First-principles data

r²SCAN run on Ti at the Σ9 (221)[1-10] symmetric tilt grain boundary in fcc Cu, substituting for Cu 3.4 Å from the boundary plane, one solute atom per 0.77 nm² (remark: this method missed its lab check) finished: E_seg vs. substitutional solute in bulk Cu (E_seg < 0: segregation favored) = -0.13 eV